Simulation summary

Pb₆Ir₇Y₄ [Im3̄m], +0.5% strain applied along the [001] axis; HSE06; cell volume per atom: 20.3 Å³/atom
Pt₅Co [P4/mmm]; EAM (force field); cell volume per atom: 14.3 Å³/atom
Bi₃AgO₆ [P2/m]; HSE06; calculated E_gap: 1.48 eV
Ag3TlGa2Te6 [I-4]; HSE06; calculated E_gap: 0.71 eV